First-principles data

At the vdW-DF3-opt1 level, tetragonal Bi₄CuAu₄ in I4̄2m (under 2 GPa) shows a density of states N(E) averaged over approximately E_F ± 0.2 eV of 0.464 states/eV per atom.